PBE0-D3(BJ)//ωB97X-D3(BJ) run on the reactant complex of the gas-phase protolysis InCl3 + CH3CH2OH → In(CH3CH2O)Cl2 + HCl, singlet (remark: not checked against measurements) finished: enthalpy at 298 K relative to the separated reactants = -93.3 kJ/mol
ωB97M-V//ωB97X-D3(BJ) run on reactant complex of the gas-phase protolysis Rh(acac)(cod) + (CH3)2NNH2 → Rh(CH3N(CH3)NH)(cod) + Hacac, singlet; Hacac: acetylacetone (enol), acac: acetylacetonate, cod: 1,5-cyclooctadiene (remark: not checked against measurements) finished: enthalpy at 298 K relative to the separated reactants = -26.1 kJ/mol
r²SCAN-D4//ωB97X-D3(BJ) run on reactant complex of the gas-phase ligand exchange Cu(dmap)2 + Zn(C2H5)2 → Cu(C2H5)(dmap) + Zn(C2H5)(dmap), doublet; dmap: 1-dimethylamino-2-propoxide (remark: not checked against measurements) finished: enthalpy at 298 K relative to the separated reactants = -66.8 kJ/mol
PW6B95-D3(BJ)//ωB97X-D3(BJ) run on the product complex of the gas-phase protolysis Hf(N(CH3)2)3Cp + N2H4 → Hf(N(CH3)2)2(NH2NH)Cp + HN(CH3)2, singlet (remark: not checked against measurements) finished: enthalpy at 298 K relative to the separated reactants = -60.4 kJ/mol
r²SCAN-D4//ωB97X-D3(BJ) run on reactant complex of the gas-phase ligand exchange Ti(N(CH3)2)4 + Al(CH3)2Cl → Ti(N(CH3)2)3Cl + Al(N(CH3)2)(CH3)2, S = 0 (remark: not checked against measurements) finished: enthalpy at 298 K relative to the separated reactants = -125.1 kJ/mol
PBE0-D3(BJ)//ωB97X-D3(BJ) run on the reactant complex of the gas-phase protolysis MoO(NH2)Cl3 + NH3 → MoO(NH2)2Cl2 + HCl, singlet (remark: not checked against measurements) finished: enthalpy at 298 K relative to the separated reactants = -85.0 kJ/mol
ωB97M-V//ωB97X-D3(BJ) run on the reactant complex of the gas-phase ligand exchange Co(EtCp)2 + AlH3 → CoH(EtCp) + AlH2(EtCp), doublet (remark: not checked against measurements) finished: enthalpy at 298 K relative to the separated reactants = -24.9 kJ/mol
PW6B95-D3(BJ)//ωB97X-D3(BJ) run on the product complex of the gas-phase protolysis ZrF3I + HI → ZrF2I2 + HF, singlet (remark: not checked against measurements) finished: enthalpy at 298 K relative to the separated reactants = 3.9 kJ/mol
ωB97M-V//ωB97X-D3(BJ) run on intermediate of the gas-phase protolysis Ru(Me-amd)2(CO)2 + HCl → Ru(Me-amd)Cl(CO)2 + HMe-amd, singlet, whose only reacting bonds are the old Ru-N and the new H-N; HMe-amd: N,N'-dimethylacetamidine, Me-amd: N,N'-dimethylacetamidinate (remark: not checked against measurements) finished: enthalpy at 298 K relative to the separated reactants = -43.2 kJ/mol
PBE0-D3(BJ)//ωB97X-D3(BJ) run on exit-channel complex of the protolysis PtF5I(g) + HI(g) → PtF4I2(g) + HF(g), triplet state (remark: not checked against measurements; strong spin-orbit coupling is left out) finished: enthalpy at 298 K relative to the separated reactants = -213.0 kJ/mol
ωB97M-V//ωB97X-D3(BJ) run on prereaction complex for the ligand exchange SnH3Cl(g) + AlH3(g) → SnH4(g) + AlH2Cl(g), S = 0 (remark: not checked against measurements) finished: enthalpy at 298 K relative to the separated reactants = -49.7 kJ/mol
r²SCAN-D4//ωB97X-D3(BJ) run on the reactant complex of the gas-phase protolysis WO2Cl2 + CH3CH(CH3)OH → WO2(CH3CH(CH3)O)Cl + HCl, singlet (remark: not checked against measurements) finished: enthalpy at 298 K relative to the separated reactants = -57.9 kJ/mol